First-principles data

tetragonal VY2AsO8 in I-4m2 was studied in GGA-PBEsol, where its mean electronic relative permittivity equals 3.970, its long-wavelength refractive index (mean over directions) equals 1.993 and its birefringence (extraordinary less ordinary index) equals 0.182.
monoclinic Al2GaSc3N6 in Cm was studied in GGA-PBEsol, where its mean electronic relative permittivity equals 6.292 and its long-wavelength refractive index (mean over directions) equals 2.508.
Within GGA-PBEsol, monoclinic WMoZrO8 in Cm is found to have a mean electronic relative permittivity of 4.088, an onset of strong absorption (10 per μm) of 3.304 eV, a reflectance at 589 nm of 16.01 %, a refractive index at 589 nm of 2.334, an extinction coefficient at 589 nm of 0.000 and a refractive index at 193 nm of 2.007.
Within GGA-PBEsol, Rb2KCu3P2 in R-3m is found to have a mean electronic relative permittivity of 7.035 and a long-wavelength refractive index (mean over directions) of 2.652.
YLuH2O2S2 in Pm was studied in GGA-PBEsol, where its mean electronic relative permittivity equals 5.137 and its long-wavelength refractive index (mean over directions) equals 2.267.
Within GGA-PBEsol, monoclinic AgYSe2 in P2/m is found to have a mean electronic relative permittivity of 8.639 and a long-wavelength refractive index (mean over directions) of 2.939.
Within GGA-PBEsol, rhombohedral Zn3Mg3SeO5 in R32 (remark: doubtful) is found to have a mean electronic relative permittivity of 4.987 and a long-wavelength refractive index (mean over directions) of 2.233.
Within GGA-PBEsol, monoclinic Zn3SrBa2O6 in C2 is found to have a mean electronic relative permittivity of 4.191 and a long-wavelength refractive index (mean over directions) of 2.047.
Within GAM, cubic AlKFr2Cl6 in Fm-3m is found to have a mean electronic relative permittivity of 2.711, a long-wavelength refractive index (mean over directions) of 1.647 and a birefringence (extraordinary less ordinary index) of 0.000.
Ca2MgPAs in Cmc21 was studied in GGA-PBEsol, where its mean electronic relative permittivity equals 8.786 and its long-wavelength refractive index (mean over directions) equals 2.964.
Within SOGGA11, monoclinic Be3SeS2 in C2/m is found to have a mean electronic relative permittivity of 4.507 and a long-wavelength refractive index (mean over directions) of 2.123.
orthorhombic Hf2N2Se in Immm was studied in HLE16, where its mean electronic relative permittivity equals 7.718 and its long-wavelength refractive index (mean over directions) equals 2.778.
Within GGA-PBEsol, K2SiF2Br2Cl2 in Fmmm is found to have a mean electronic relative permittivity of 2.668 and a long-wavelength refractive index (mean over directions) of 1.633.
cubic HfSr6O8 in Fm-3m was studied in GGA-PBEsol, where its mean electronic relative permittivity equals 3.663, its long-wavelength refractive index (mean over directions) equals 1.914 and its birefringence (extraordinary less ordinary index) equals 0.000.
Within r²SCAN, cubic Sr4PoS3 in Pm-3m is found to have a mean electronic relative permittivity of 4.717, a long-wavelength refractive index (mean over directions) of 2.172 and a birefringence (extraordinary less ordinary index) of 0.000.
Within GAM, monoclinic La4N2SSe2 in C2/m (remark: doubtful) is found to have a mean electronic relative permittivity of 7.492 and a long-wavelength refractive index (mean over directions) of 2.737.